Calculated properties

crystal, symmetry, functional, result
HfNiAu, I4mm, DFT-r2SCAN, heat of formation -0.55 eV atom⁻¹
Rb7O2BrCl2, "Imm2, orthorhombic", DFT-HSE06, theoretical bandgap energy 2.03 eV
SrReO4Cl, "C2/m, monoclinic", DFT-r2SCAN, conduction-band density-of-states effective mass 2.8 m_0; NC (300 K) 1.2e+20 cm⁻³; energy separation between the two lowest conduction bands 0.09 eV; hole effective mass mh* 2.3 m_0; valence band DOS mass 11 m_0; valence band effective density of states Nv at 300 K 9.2e+20 cm⁻³
K2PdICl3, "Amm2, orthorhombic", r2SCAN+rVV10, energy above the convex hull 35 meV atom⁻¹; E_coh per atom 3.17 eV atom⁻¹; density 3.28 g/cm³; formation energy per atom including spin-orbit coupling -1.504 eV atom⁻¹
Ba4Pd2CuZn, P-6m2, r2SCAN+rVV10, compression modulus 19 GPa
CsYGeSe3, P21/m, r2SCAN+rVV10, volume per atom 32.2 Å³ per atom
AgPuH2Cl8, "P-1, triclinic", r2SCAN+rVV10, total magnetic moment per atom 0.25 Bohr magnetons per atom
C23H16O, "P-1, triclinic", r2SCAN + spin-orbit coupling, spin-orbit-induced spin splitting in the valence band 0.00 meV; VB spin-splitting coefficient α 0.00 eV Å; CB spin splitting 0.00 meV; spin-splitting coefficient αCB 0.00 eV Å
C14H4N2O8Pb2, "C2/c, monoclinic", r2SCAN+rVV10, distance between the nearest carbon and hydrogen atoms 1.08 Å; distance between the nearest carbon and oxygen atoms 1.25 Å; distance between the nearest carbon and nitrogen atoms 1.33 Å; NN C–C separation 1.39 Å; distance between the nearest lead and oxygen atoms 2.44 Å
V3C, Pnma, DFT-r2SCAN, average imaginary part of the interband relative permittivity (800–2500 nm) 47
Cu2HgGeSe2S2, Fmm2, DFT-r2SCAN, mean net atomic charge of Cu from Bader analysis 0.49 e; mean net atomic charge of Hg from Bader analysis 0.50 e; mean net atomic charge of Ge from Bader analysis 1.15 e; mean net atomic charge of Se from Bader analysis -0.56 e; mean net atomic charge of S from Bader analysis -0.76 e
C20H16Br2CuN8S2, "P-1, triclinic", r2SCAN+rVV10 shifted to the HSE06 gap, "refractive index at 589 nm in a direction 9° from the a axis 1.64; refractive index at 589 nm at 39° to the c axis 2.00; n (λ = 589 nm, E at 58° to b) 2.13"
K2NaHgCl5, "Cmc2_1, orthorhombic", r2SCAN+rVV10, distance between the nearest sodium and chlorine atoms 2.56 Å; distance between the nearest mercury and chlorine atoms 2.57 Å; distance between the nearest potassium and chlorine atoms 3.02 Å
CsKSiSeS2, "C2/m, monoclinic", DFT-HSE06, theoretical smallest direct gap 3.61 eV; theoretical band gap with SOC 3.49 eV
Mo4InGaC2, "P-6m2, hexagonal", DFT-r2SCAN, volume-specific absorption cross-section σ_abs/V of a small sphere in H₂O (400–700 nm) 12 μm²/μm³; volume-specific absorption cross-section σ_abs/V of a small sphere in H₂O (700–1350 nm) 5.1 μm²/μm³
Cd2PaNpO8, Cmmm, DFT-r2SCAN, electron occupation of the 4d subshell per cadmium atom 9.9; centroid of the occupied Cd 4d PDOS (E_VBM = 0) -6.39 eV; electron occupation of the 6d subshell per protactinium atom 1.5; centroid of the occupied Pa 6d PDOS (E_VBM = 0) -3.01 eV; electron occupation of the 5f subshell per protactinium atom 1.6; centroid of the occupied Pa 5f PDOS (E_VBM = 0) -1.55 eV
quadruple perovskite YbCu3Mn4O12, -, r2SCAN+U, mean net atomic charge of Yb from Bader analysis 2.10 e; mean net atomic charge of Cu from Bader analysis 1.23 e; mean net atomic charge of Mn from Bader analysis 1.99 e; mean net atomic charge of O from Bader analysis -1.14 e
Na8SnSb4, "Fd-3m, cubic", r2SCAN+rVV10 shifted to the HSE06 gap, zero-frequency electronic refractive index 2.78; high-frequency relative permittivity 7.74; n at 589 nm 3.21; direct optical absorption onset E_onset at 1 μm⁻¹ 0.83 eV; theoretical blueshift of the absorption onset from the bandgap 0.04 eV; direct optical absorption onset E_onset at 10 μm⁻¹ 2.30 eV
CrFe2Ir9, "P4/mmm, tetragonal", DFT-r2SCAN, "resistivity × MFP, worst axis 18.4 ×10⁻¹⁶ Ω m²"
FeCH3PO3·H2O, "P2_1, monoclinic", r2SCAN+rVV10, CB effective mass mn* within the layers 28 m_0; conduction-band density-of-states effective mass 28 m_0; NC (300 K) 3.7e+21 cm⁻³; ΔE to next CB (same spin) 0.02 eV; valence band DOS mass 33 m_0; valence band effective density of states Nv at 300 K 4.8e+21 cm⁻³
Y6PTe5, "C2/m, monoclinic", r2SCAN+rVV10, average imaginary part of the interband relative permittivity (800–2500 nm) 24
C18H17BrOTi, "P-1, triclinic", r2SCAN+rVV10, Ti-site Vzz -5.07 ×10²¹ V/m²; asymmetry parameter η of the Ti EFG tensor 0.43; absolute value of the nuclear quadrupole coupling constant of titanium 30.3 MHz; Ti NQR frequency ν_NQR (highest line) 6.36 MHz; O-site Vzz -6.92 ×10²¹ V/m²; asymmetry parameter η of the O EFG tensor 0.11
Au2NbAl, P4/mmm, DFT-r2SCAN, volume-specific absorption cross-section σ_abs/V of a small sphere in H₂O (400–700 nm) 12 μm²/μm³; volume-specific absorption cross-section σ_abs/V of a small sphere in H₂O (700–1350 nm) 7.3 μm²/μm³
RbK3Zn2Sn2, Pm, DFT-r2SCAN, b-axis electron effective mass 0.55 m_0; effective electron mass at 10° to the [10−1] direction 0.77 m_0; effective electron mass at 12° to the [101] direction 1.9 m_0